Simulation summary

HSEsol+SOC run on Pd6AuCu2Sn3 (space group No. 47), -2.25% biaxial strain in the (010) plane, other dimensions held finished: density of states within about 0.4 eV of the Fermi energy = 0.346 states/eV per atom
rVV10 run on NbVS2Se2 (space group No. 164), no spin finished: density of states within about 0.4 eV of the Fermi energy = 0.637 states/eV per atom
HSE06 run on LuNi6Se8 (space group No. 225) finished: density of states within about 0.4 eV of the Fermi energy = 0.442 states/eV per atom
PBEsol run on WMo2IrO8 (space group P2/m) finished: density of states within about 0.4 eV of the Fermi energy = 0.442 states/eV per atom
PBEsol run on HfTiIr4Zn2 (space group No. 119), -0.8% biaxial strain in the (001) plane finished: density of states within about 0.4 eV of the Fermi energy = 0.354 states/eV per atom, strain energy per atom = 0.990 meV atom⁻¹, mean in-plane stress σ∥ (positive = tensile) = -0.890 GPa
r²SCAN+D3(BJ) run on As (space group Pm-3m) finished: density of states within about 0.4 eV of the Fermi energy = 0.260 states/eV per atom
TASK run on Ga (space group No. 166) finished: density of states within about 0.4 eV of the Fermi energy = 0.183 states/eV per atom
r²SCAN run on AgCuHgGeSe4 (space group No. 40), +2.4% uniaxial strain along [100], other dimensions held finished: density of states within about 0.4 eV of the Fermi energy = 0.425 states/eV per atom, strain energy per atom = 3.764 meV atom⁻¹, σ_uniaxial (tensile > 0) = 2.062 GPa
PBEsol run on ScMn2Al5 (space group I4/mmm), +0.8% biaxial strain in the (001) plane finished: density of states within about 0.4 eV of the Fermi energy = 0.464 states/eV per atom, largest atomic spin magnetic moment = 2.212 μ_B, strain energy per atom = 1.527 meV atom⁻¹, mean in-plane stress σ∥ (positive = tensile) = 1.989 GPa
r²SCAN run on Pd6CuAuIn2 (space group P-1), -1.6% biaxial strain in the (001) plane finished: density of states within about 0.4 eV of the Fermi energy = 0.363 states/eV per atom, strain energy per atom = 7.342 meV atom⁻¹, mean in-plane stress σ∥ (positive = tensile) = -4.857 GPa
HSE12s run on TaMo6Cr (space group No. 8) finished: density of states within about 0.4 eV of the Fermi energy = 0.417 states/eV per atom
PBEsol run on LaNiNb2O7I (space group P4/mmm) finished: density of states within about 0.4 eV of the Fermi energy = 0.136 states/eV per atom
LDA run on VCrB2 (space group No. 6) finished: density of states within about 0.4 eV of the Fermi energy = 0.540 states/eV per atom
rev-vdW-DF2 run on ZrTiWTe6 (space group P312) finished: density of states within about 0.4 eV of the Fermi energy = 0.621 states/eV per atom
PBEsol run on Pt2Co3Ni2Al7 (space group No. 10), +4.5% shear strain between [010] and [100] finished: density of states within about 0.4 eV of the Fermi energy = 0.516 states/eV per atom, DOS spin polarization near EF = -5.76 %, largest atomic spin magnetic moment = 0.529 μ_B, strain energy per atom = 9.676 meV atom⁻¹, shear stress = 5.617 GPa
r²SCAN run on ZrTa6C7 (space group No. 12), +3% biaxial strain in the (001) plane finished: density of states within about 0.4 eV of the Fermi energy = 0.300 states/eV per atom, strain energy per atom = 39.28 meV atom⁻¹, mean in-plane stress σ∥ (positive = tensile) = 17.69 GPa